Calculated properties

Within DD-RSH-CAM, tantalum at the aluminum position in α-alumina (space group R-3c, rhombohedral) (remark: a charge may not be stable; a further charge may be stable) is found to have a lowest stable charge state of -4 e.
Interstitial carbon in alpha-quartz silica (space group P3_221, trigonal) was studied in r2SCAN with HSE06 band edges (remark: a lower state may be missing), where its lowest stable charge state equals -2 e.
Within r2SCAN with HSE06 band edges, interstitial chlorine in α-gallium oxide (space group R-3c, rhombohedral) (remark: a lower state may be missing; the guest may have taken a host atom's site; a further charge may be stable) is found to have a lowest stable charge state of -1 e.
Within DD-RSH-CAM, scandium at the carbon position in 4H-silicon carbide (at the 2b Wyckoff position with 4 Si nearest neighbours, average distance 1.88 Å) (remark: a lower state may be missing; a further charge may be stable; this method missed its lab check) is found to have a lowest stable charge state of -1 e.
Within HSE06, interstitial iron in carbon (C) (space group Fd-3m, cubic) (remark: a lower state may be missing; this method missed its lab check) is found to have a lowest stable charge state of -2 e.
Interstitial phosphorus in HZO (HfZrO4) (space group P2_1, monoclinic) (chemically ordered alloy) was studied in r2SCAN with HSE06 band edges (remark: a lower state may be missing; the guest may have taken a host atom's site), where its lowest stable charge state equals -3 e.
Within r2SCAN with HSE06 band edges, Ni on Si's site in zinc-blende GeSi (space group F-43m) (remark: a further charge may be stable; a charge may not be stable; this method missed its lab check) is found to have a lowest stable charge state of -2 e.
Fluorine at the selenium position in 2H-tungsten diselenide (space group P6_3/mmc, hexagonal) was studied in HSE06 (remark: a charge may not be stable; this method missed its lab check), where its lowest stable charge state equals -1 e.
Within r2SCAN+rVV10 with HSE06 band edges, interstitial B in GeAsSe (space group Pnna) (remark: a lower state may be missing; a further charge may be stable) is found to have a lowest stable charge state of -1 e.
Within r2SCAN+rVV10 with HSE06 band edges, gallium at the antimony position in orthorhombic antimony selenide (substitutional on Wyckoff letter c (multiplicity 4), selenium coordination number 5, mean neighbour distance 2.84 Å) (remark: a further charge may be stable; a charge may not be stable; a lower state may be missing) is found to have a lowest stable charge state of -2 e.
Nitrogen at the oxygen position in rock-salt magnesium oxide was studied in HSE06 (remark: not checked against measurements), where its lowest stable charge state equals -1 e.
Within DD-RSH-CAM, interstitial copper in YAG (YAG) (space group Ia-3d, cubic) (remark: a lower state may be missing; a further charge may be stable; this method missed its lab check) is found to have a lowest stable charge state of -1 e.
Within r2SCAN with HSE06 band edges, Ir on Si's site in diamond cubic Si (space group Fd-3m) (remark: a charge may not be stable) is found to have a lowest stable charge state of -1 e.
Selenium at the oxygen position in monoclinic zirconia (4e Wyckoff site with mixed coordination by zirconium (3) and oxygen (1), ⟨d⟩ = 2.21 Å over all neighbours) was studied in r2SCAN with HSE06 band edges (remark: a further charge may be stable; a charge may not be stable), where its lowest stable charge state equals -2 e.
Phosphorus at the nitrogen position in sinoite (disilicon dinitride oxide) was studied in HSE06 (remark: a charge may not be stable; a further charge may be stable), where its lowest stable charge state equals -2 e.
Ni on La's site in hexagonal La2O3 (space group P-3m1) was studied in HSE06 (remark: a further charge may be stable; this method missed its lab check), where its lowest stable charge state equals -3 e.
Within r2SCAN+rVV10 with HSE06 band edges, fluorine at the phosphorus position in zinc-blende indium phosphide is found to have a lowest stable charge state of 0.00 e.
Within DD-RSH-CAM, W on Ca's site in CaF2 (space group Fm-3m) (remark: a further charge may be stable) is found to have a lowest stable charge state of 0.00 e.
Within HSE06, cobalt at the gallium position in zinc-blende gallium phosphide (space group F-43m, cubic) (remark: a charge may not be stable; this method missed its lab check) is found to have a lowest stable charge state of -2 e.
Interstitial arsenic in β-silicon nitride (space group P6_3/m, hexagonal) was studied in HSE06 (remark: a lower state may be missing; a further charge may be stable; this method missed its lab check), where its lowest stable charge state equals -3 e.
Zn on Mo's site in 2H-MoS2 (space group P63/mmc) was studied in HSE06 (remark: a further charge may be stable; a charge may not be stable), where its lowest stable charge state equals -2 e.
Interstitial Ru in wurtzite InN (space group P63mc) was studied in DD-RSH-CAM (remark: a lower state may be missing; a further charge may be stable; this method missed its lab check), where its lowest stable charge state equals 0.00 e.
Interstitial chromium in In3AlAs4 (space group P-43m, cubic) (chemically ordered alloy) was studied in r2SCAN+rVV10 with HSE06 band edges (remark: a lower state may be missing; a further charge may be stable), where its lowest stable charge state equals 0.00 e.
Within DD-RSH-CAM, interstitial nickel in tetragonal perovskite barium titanate (remark: the perfect host is probably unstable at 0 K; a lower state may be missing; a further charge may be stable; this method missed its lab check) is found to have a lowest stable charge state of 0.00 e.